Cu5S2Cl3 (P3m1) by r2SCAN => D_calc 4.33 g/cm3, formation energy with respect to competing phases 4 meV per atom, E_coh per atom 3.42 eV/atom, total DOS at the Fermi energy 0.63 per eV per atom
MoSb2 (C2/m) by r2SCAN+rVV10 => D_calc 8.85 g/cm3, E_coh per atom 3.88 eV/atom, total DOS at the Fermi energy 0.311 per eV per atom
Be8BC3 (Pm-3m) by r2SCAN => D_calc 2.34 g/cm3, formation energy with respect to competing phases 77 meV per atom, E_coh per atom 5.10 eV/atom, total DOS at the Fermi energy 0.15 per eV per atom
YSc6Se8 (P63mc) by r2SCAN => D_calc 4.94 g/cm3, formation energy with respect to competing phases 12 meV per atom, E_coh per atom 5.17 eV/atom, total DOS at the Fermi energy 0.35 per eV per atom
SiO(SO3) (I-4) by r2SCAN+rVV10 => D_calc 2.40 g/cm3, E_coh per atom 5.15 eV/atom
CaHf3B8 (P6/mmm) by r2SCAN => D_calc 8.80 g/cm3, formation energy with respect to competing phases 28 meV per atom, E_coh per atom 6.78 eV/atom, total DOS at the Fermi energy 0.15 per eV per atom
Rb3Po4O12 (Im-3m) by r2SCAN => D_calc 7.12 g/cm3, formation energy with respect to competing phases 84 meV per atom, E_coh per atom 3.41 eV/atom, total DOS at the Fermi energy 0.12 per eV per atom
Fe3Te (Pmmn) by r2SCAN => D_calc 6.95 g/cm3, formation energy with respect to competing phases 69 meV per atom, E_coh per atom 4.06 eV/atom, total DOS at the Fermi energy 0.49 per eV per atom
NiAs-type ScTe by PBEsol => D_calc 5.84 g/cm3, formation energy with respect to competing phases -22 meV per atom, total DOS at the Fermi energy 0.79 per eV per atom; vs lab value: density = 5.65 g/cm³ (hexagonal, 298 K)
Co2BeSi (Fm-3m) by r2SCAN => D_calc 6.85 g/cm3, formation energy with respect to competing phases -53 meV per atom, E_coh per atom 4.98 eV/atom, total DOS at the Fermi energy 0.28 per eV per atom
Na2ZnSnS4 (Pc), NSP calculation by r2SCAN+rVV10 => D_calc 3.06 g/cm3, E_coh per atom 3.43 eV/atom
La3PS2 (Immm) by r2SCAN => D_calc 5.38 g/cm3, formation energy with respect to competing phases -3 meV per atom, E_coh per atom 5.79 eV/atom, total DOS at the Fermi energy 0.42 per eV per atom
Ni5SiTe2 (I4/mmm) by r2SCAN+rVV10 => D_calc 7.70 g/cm3, E_coh per atom 4.64 eV/atom, total DOS at the Fermi energy 0.497 per eV per atom
In4SeS3 (P63/mmc) by r2SCAN+rVV10 => D_calc 4.83 g/cm3, formation energy with respect to competing phases 12 meV per atom, E_coh per atom 3.50 eV/atom
Hf3Zr3Cu2Au (I4mm) by r2SCAN => D_calc 10.72 g/cm3, formation energy with respect to competing phases 8 meV per atom, E_coh per atom 5.51 eV/atom, total DOS at the Fermi energy 0.52 per eV per atom
Na2Cr3Hf4Si3O24 (P1) by r2SCAN => D_calc 4.12 g/cm3, formation energy with respect to competing phases 63 meV per atom, E_coh per atom 6.10 eV/atom
Bi2Po3 (R-3m) by r2SCAN+rVV10 => D_calc 9.43 g/cm3, formation energy with respect to competing phases -35 meV per atom, E_coh per atom 2.65 eV/atom, total DOS at the Fermi energy 0.00 per eV per atom
GdLu3O6 (R3) by r2SCAN => D_calc 9.24 g/cm3, formation energy with respect to competing phases 46 meV per atom, E_coh per atom 7.18 eV/atom
LuSc3Mo4C8 (P3m1) by r2SCAN => D_calc 7.27 g/cm3, formation energy with respect to competing phases 20 meV per atom, E_coh per atom 6.66 eV/atom, total DOS at the Fermi energy 0.30 per eV per atom
Zr7MnCo12CuSn7 (F-43m) by PBEsol => D_calc 8.65 g/cm3, formation energy with respect to competing phases 36 meV per atom, total DOS at the Fermi energy 0.31 per eV per atom
NiSb3 (Im-3) by r2SCAN => D_calc 7.26 g/cm3, formation energy with respect to competing phases 15 meV per atom, E_coh per atom 3.20 eV/atom, total DOS at the Fermi energy 0.63 per eV per atom
Ca3Ti2O7 (Pbcn) by r2SCAN => D_calc 3.81 g/cm3, formation energy with respect to competing phases 13 meV per atom, E_coh per atom 6.35 eV/atom; vs lab value: Ca3Ti2O7 (Cmc21): density = 3.75 g/cm³ (annealed at 1200 C)
Mg6NiO8 (Fm-3m) by r2SCAN+U => D_calc 3.82 g/cm3, formation energy with respect to competing phases -15 meV per atom
Zr7B10S2 (P-3m1) by r2SCAN => D_calc 6.03 g/cm3, formation energy with respect to competing phases 27 meV per atom, E_coh per atom 6.87 eV/atom, total DOS at the Fermi energy 0.12 per eV per atom